optB88-vdW run on Rh (space group Fm-3m), (001) surface, 17.0 Å film finished: density of states within about 0.2 eV of the Fermi level = 1.408 states/eV per atom
DFT-PBEsol run on ZrNb2N(100) surface (space group P4/nmm, #129), 6.6 Å film finished: density of states within about 0.2 eV of the Fermi level = 0.971 states/eV per atom